{"formula": "trigonal CdSiMoO6", "sg": "P312", "xc": "vdW-DF-C09", "elastic stiffness coefficient c33 [GPa]": 157.2, "elastic stiffness coefficient c44 [GPa]": 47.01, "VRH Poisson's ratio": 0.332, "longitudinal wave velocity of the polycrystalline aggregate [km/s]": 6.387, "transverse wave speed c_T in a polycrystalline solid [km/s]": 3.206, "Debye temperature (elastic) [K]": 478.8}
{"formula": "orthorhombic W5Ge3Si7", "sg": "Fmm2", "case": "+2% uniaxial strain along [100], other dimensions held", "xc": "PBE", "nearest-neighbor distance averaged over all atoms [angstrom]": 2.618, "shortest Ge–X distance (X in the first shell) [angstrom]": 2.611, "maximum first-shell bond length around germanium [angstrom]": 2.732}
{"formula": "zircon-type BTaO4", "xc": "PBEsol", "E_f [eV per atom]": -2.79}
{"formula": "trigonal Ta3NbC2N2", "sg": "P3m1", "case": "+1% uniaxial strain along [0001]", "xc": "PBE", "lattice parameter a [angstrom]": 3.254, "lattice parameter c [angstrom]": 11.93, "density [g cm⁻³]": 10.44, "nearest-neighbor distance averaged over all atoms [angstrom]": 2.052, "shortest Ta–X distance (X in the first shell) [angstrom]": 2.040, "maximum first-shell bond length around tantalum [angstrom]": 2.111}